Formula, Space group, System, Functional, Remark, Result
BaO2, #64, "Vac_Ba^{×} center (site 2 of 2), supercell size: 24 atoms", PBEsol, -, cell spin magnetic moment 2 μ_B; highest spin moment of any atom 0.144 μ_B
TaWSi4, P4/mmm, "(110) surface, 11.4 Å film", LDA, -, electronic DOS in a window of about ±0.2 eV centered on the Fermi energy 0.570 states/eV per atom
Ba4ScBi3O12, #229, "Pb_Bi center, 1 out of 6", r2SCAN-L, doubtful: it includes the strain energy of another functional's geometry, substitution energy 0.17 eV
BaSr2Mn2Si4O14, #5, "Vac_Mn^{×} center (10-fold site), supercell size: 46 atoms", HSE06, -, calculated largest E_g near the Fermi energy 2.417 eV; calculated gap between the highest occupied and lowest unoccupied levels 2.417 eV; cell spin magnetic moment 9 μ_B; highest spin moment of any atom 2.766 μ_B
CsK2Br3, #164, "S_Br center (next to 6 K), 1 out of 12", HSE06, -, calculated largest E_g near the Fermi energy 2.558 eV; calculated gap between the highest occupied and lowest unoccupied levels 1.994 eV; cell spin magnetic moment 1 μ_B
Sc4Pt3Ga, #166, "Vac_Sc^{×} center (8-fold site), supercell size: 32 atoms", PBEsol, -, electronic DOS in a window of about ±0.4 eV centered on the Fermi energy 0.649 states/eV per atom
RbKAuAs, #40, -, PET-OMat-S+D3(BJ) (machine-learned potential), -, polycrystalline shear modulus in the Voigt-Reuss-Hill approximation 10.42 GPa; E_VRH 26.85 GPa; Poisson's ratio (Hill) 0.288; polycrystalline P-wave velocity 2.538 km/s; transverse elastic wave velocity in the polycrystal 1.385 km/s; elastic Debye temperature θ_D 147.5 K
Pb4Sn2Se3Te3, #1, "Vac_Pb^{×} center (site 4 of 4), 24-site supercell, all Δμ = 0 relative to the elemental phases", PBEsol, -, E_f 1.47 eV
W4MoGe5Si5, #1, "As_Ge center (next to 2 Ge, 3 Si and 5 W), 1 out of 10", HSEsol, -, electronic DOS in a window of about ±0.4 eV centered on the Fermi energy 0.131 states/eV per atom
La2FePd3As4, #21, "Li_Pd center (4-fold site), 1 out of 9", r2SCAN, not the ground state, electronic DOS in a window of about ±0.4 eV centered on the Fermi energy 0.432 states/eV per atom; spin polarization near E_F -22.28 %; cell spin magnetic moment 8.387 μ_B; highest spin moment of any atom 2.854 μ_B
Au2Ag3, #12, "B_i^{×} center, supercell of 30 atoms, under silver-rich conditions", PBEsol, -, E_f 1.86 eV
SnPb2Se4, #8, -, OFR2, -, electronic DOS in a window of about ±0.4 eV centered on the Fermi energy 0.291 states/eV per atom
(010) La2YRhPd2Sn3 surface, #38, film thickness 19.6 Å, HISS, -, electronic DOS in a window of about ±0.2 eV centered on the Fermi energy 0.316 states/eV per atom
Cd5HgTe6, P1, "neutral Te vacancy (site 1 of 6), 24-atom cell", HSE06, -, calculated largest E_g near the Fermi energy 1.292 eV; calculated gap between the highest occupied and lowest unoccupied levels 1.292 eV
Ba2IrO4, I4/mmm, "(001) surface, 13.2 Å film", TM, -, electronic DOS in a window of about ±0.2 eV centered on the Fermi energy 0.547 states/eV per atom
(110) CrMn2Al surface, #123, film thickness 6.0 Å, r2SCAN, doubtful, net magnetization 0.81 μB/atom